{"compound": "LaAg₂Al₂", "space_group": "Cmme", "system": "Pt_{Ag} (4-fold site), 1 in 12", "method": "r2SCAN+SOC", "density of states within about 0.4 eV of the Fermi level [states/eV per atom]": 0.553}
{"compound": "ordered Mg₀.₄Cd₀.₆S₀.₈Te₀.₂", "space_group": "I4̄m2", "method": "r2SCAN", "lattice constant a [Å]": 4.224, "lattice constant c [Å]": 29.10}
{"compound": "W2MoVS8", "space_group": "Imm2", "system": "neutral S vacancy (site 4 of 4), 24-atom cell", "method": "optB88-vdW", "density of states within about 0.4 eV of the Fermi level [states/eV per atom]": 0.286, "spin polarisation near the Fermi level [%]": -2.54, "net spin moment of the cell [μB]": 0.629, "largest spin moment on one atom [μB]": 0.371}
{"compound": "ZrPtSi", "space_group": "P6₃mc", "method": "HSE12s", "density of states within about 0.2 eV of the Fermi level [states/eV per atom]": 0.190}
{"compound": "wurtz-stannite Ag₂CdSiS₄", "system": "Bi_{Si}, 1 in 4", "method": "r2SCAN", "substitution energy [eV]": 2.72}
{"compound": "BaZn", "space_group": "P63/mmc", "method": "r2SCAN", "formation energy [eV per atom]": -0.20}
{"compound": "LiBeN (001) surface", "space_group": "P2₁/c", "system": "9.4 Å film", "method": "r2SCAN+D3(BJ)-ATM", "ionization potential [eV]": 5.12}
{"compound": "Hf₂VS₃Se₃", "space_group": "Cm", "system": "freestanding sheet, 1 layer", "method": "r2SCAN+D3(BJ)", "density of states within about 0.2 eV of the Fermi level [states/eV per atom]": 0.319, "spin polarisation near the Fermi level [%]": 81.87, "largest spin moment on one atom [μB]": 1.275}
{"compound": "B1 BaO", "system": "Cs_{Ba}, 1 in 27", "method": "PBEsol", "remark": "doubtful", "net spin moment of the cell [μB]": 0.249, "largest spin moment on one atom [μB]": 0.054}
{"compound": "LaBiO₂Te", "space_group": "I4mm", "system": "Ge_{Bi}, 1 in 5", "method": "B3PW91", "remark": "doubtful", "net spin moment of the cell [μB]": 0.000, "largest spin moment on one atom [μB]": 0.000}
{"compound": "MnAl6", "space_group": "Cmcm", "system": "Si substituting for Al (site 2 of 3), 8.33% Si", "method": "HSEsol", "density of states within about 0.4 eV of the Fermi level [states/eV per atom]": 0.251}
{"compound": "Sc₂Rh₅B₂Si", "space_group": "P4/mbm", "system": "Sb_{Si}, 1 in 4", "method": "r2SCAN+SOC", "density of states within about 0.4 eV of the Fermi level [states/eV per atom]": 0.250}
{"compound": "Hf2Se3Te", "space_group": "Pm", "system": "Cl substituting for Se (site 2 of 3), 1 in 12", "method": "LDA", "remark": "doubtful: it includes the strain energy of another functional's geometry", "substitution energy [eV]": -0.88}
{"compound": "BaZnGa (112̄0) surface", "space_group": "P6₃/mmc", "system": "8.7 Å film", "method": "r2SCAN+SOC", "density of states within about 0.2 eV of the Fermi level [states/eV per atom]": 0.969}
{"compound": "ordered BeSn₀.₅Si₀.₅P₂ (100) surface", "space_group": "I4̄", "system": "7.8 Å film", "method": "PBEsol", "work function [eV]": 4.94}
{"compound": "HfSb₂", "space_group": "P4/nmm", "system": "V_{Sb}⁰ (5-fold site), 24-atom cell, Sb-rich", "method": "HSE06", "remark": "doubtful: it includes the strain energy of another functional's geometry", "formation energy [eV]": 2.56}
{"compound": "YScInN₃", "space_group": "P4/nmm", "system": "V_{N}⁰ (next to 1 In and 5 Y), 48-atom cell, from the pure elements", "method": "r2SCAN+D3(BJ)-ATM", "remark": "doubtful", "formation energy [eV]": 3.43}
{"compound": "Ni₂Al₅", "system": "slab cut parallel to the (001) plane, about 10 Å thick, with Ti for the outermost Al", "method": "BEEF-vdW", "work function [eV]": 4.09}
{"compound": "La3Cu2Sn2", "space_group": "Immm", "system": "(100) surface, 8.8 Å film", "method": "r2SCAN+D3(BJ)-ATM", "density of states within about 0.2 eV of the Fermi level [states/eV per atom]": 0.706, "spin polarisation near the Fermi level [%]": 34.88, "largest spin moment on one atom [μB]": 0.210}
{"compound": "Ti2TaGe2", "space_group": "P4/mbm", "system": "(100) surface, 13.5 Å film", "method": "PBEsol", "surface energy [J/m²]": 2.57}
{"compound": "Sc3Zr3FeBi2", "space_group": "P-62m", "system": "neutral Sc vacancy, 27-atom cell", "method": "PBEsol+DMFT", "largest lasting moment of a d shell in the paramagnet [μB]": 0.245, "largest instantaneous moment of a d shell [μB]": 1.794}
{"compound": "Al₄CO₄", "space_group": "Cmc2₁", "system": "P_{O} (site 2 of 3), 1 in 16", "method": "HSE06", "computed gap between filled and empty levels [eV]": 0.000}
{"compound": "ZrV4Ru5", "space_group": "P4/mmm", "system": "neutral Zr vacancy, 40-atom cell, from the pure elements", "method": "PBEsol", "formation energy [eV]": 3.15}
{"compound": "Pb₃SnSeTe₃", "space_group": "Pmm2", "method": "HISS", "computed widest gap near the Fermi level [eV]": 0.734, "computed gap between filled and empty levels [eV]": 0.734}
{"compound": "Ga2AsSb", "space_group": "Pmn21", "system": "Al substituting for Ga (site 3 of 4), 1 in 16", "method": "HSE06", "substitution energy [eV]": -0.17}
{"compound": "BeZnTe₂ (110) surface", "space_group": "I4̄2d", "system": "4.1 Å film", "method": "r2SCAN", "ionization potential [eV]": 5.81}
{"compound": "ordered Hf₀.₂₅Zr₀.₇₅C", "space_group": "R3̄m", "system": "N_{C} (next to 6 Zr), 1 in 16", "method": "PBEsol", "substitution energy [eV]": -2.38}
{"compound": "Ba4Sr3CaBi4", "space_group": "I-42m", "method": "r2SCAN", "remark": "doubtful: the cell and its end members may not have kept one structure", "energy of mixing from BaCaBi and BaSrBi in the P4/nmm structure [meV/atom]": 4.816}
{"compound": "CaSe₂O₅ (001) surface", "space_group": "C2/c", "system": "13.4 Å film", "method": "HISS", "electron affinity [eV]": 2.25}
{"compound": "RuRh2Co2", "space_group": "P3m1", "system": "Fe substituting for Co (next to 12 Co), 25% Fe", "method": "r2SCAN", "lattice constant a [Å]": 2.669, "lattice constant c [Å]": 20.81, "mean distance from the doped site to its 12 nearest neighbours [Å]": 2.560, "change in volume per atom [%]": 1.089}
{"compound": "ordered ZrRhSb₀.₂₅As₀.₇₅", "space_group": "P4̄3m", "method": "GAM", "formation energy [eV per atom]": -0.55}
{"compound": "Hf₅Pd₃ (110) surface", "space_group": "P4/mmm", "system": "9.1 Å film", "method": "HSE06", "computed band gap [eV]": 0.00}